Relaxed structures from a DFT study of the reaction AsH3(g) + Cl* → AsH2* + HCl(g) (exchange with a surface group; the molecule's H atom bonds to the surface group's Cl atom, and the rest of the molecule stays on the surface) at a surface Ga atom on otherwise clean GaSb(110)

They can include metastable forms and reference structures, such as a clean host or a free molecule. Learned potentials proposed many of the starting structures, and made any amorphous part.

A slab (AsGa30H15Sb30), relaxed in r2SCAN+rVV10 with the first 24 atoms held:
76
Lattice="12.9505 0 0 0 12.2098 0 0 0 25" pbc="T T F"
H 2.158 3.586 6
H 6.475 3.586 6
H 10.792 3.586 6
H 2.158 9.691 6
H 6.475 9.691 6
H 10.792 9.691 6
H 0 0.906 6.123
H 4.317 0.906 6.123
H 8.634 0.906 6.123
H 0 7.011 6.123
H 4.317 7.011 6.123
H 8.634 7.011 6.123
Ga 0 0 7.404
Ga 4.317 0 7.404
Ga 8.634 0 7.404
Sb 2.158 4.579 7.404
Sb 6.475 4.579 7.404
Sb 10.792 4.579 7.404
Ga 0 6.105 7.404
Ga 4.317 6.105 7.404
Ga 8.634 6.105 7.404
Sb 2.158 10.684 7.404
Sb 6.475 10.684 7.404
Sb 10.792 10.684 7.404
Ga 2.158 2.96 9.497
Ga 6.476 2.969 9.518
Ga 10.795 2.974 9.517
Ga 2.151 9.076 9.519
Ga 6.478 9.073 9.513
Ga 10.795 9.075 9.516
Sb -0.001 1.44 9.579
Sb 4.319 1.439 9.58
Sb 8.638 1.45 9.569
Sb 0 7.546 9.588
Sb 4.314 7.557 9.57
Sb 8.636 7.551 9.576
Sb 2.15 4.491 11.659
Sb 6.48 4.489 11.701
Sb 10.796 4.481 11.702
Ga 4.319 6.011 11.693
Ga 8.644 6.017 11.713
Ga 12.939 6.027 11.739
Sb 2.153 10.564 11.723
Sb 6.491 10.581 11.698
Sb 10.785 10.572 11.71
Ga 4.318 12.093 11.703
Ga 8.639 12.124 11.697
Ga 12.944 12.1 11.705
Sb 4.33 1.457 13.838
Sb 8.642 1.486 13.83
Sb 12.915 1.451 13.848
Ga 2.146 2.929 13.794
Sb 4.326 7.599 13.821
Ga 6.476 3.011 13.916
Ga 10.788 3.051 13.947
Sb 8.652 7.55 13.878
Sb 12.932 7.501 13.924
Ga 6.504 9.111 13.923
Ga 10.819 9.097 13.938
Ga 2.104 9.082 13.954
Ga 4.498 5.641 15.52
Ga 4.317 11.667 15.514
Ga 8.624 11.698 15.504
Ga 12.944 11.662 15.538
Ga 8.676 5.548 15.576
Sb 2.098 4.6 15.851
Ga 12.73 6.041 16.139
Sb 6.519 4.232 16.309
Sb 10.804 4.233 16.311
Sb 2.167 10.389 16.286
Sb 6.479 10.39 16.268
Sb 10.764 10.4 16.277
H 2.32 3.514 17.148
H 12.802 8.565 17.686
As 0.131 7.195 18.273
H 11.617 7.017 18.642
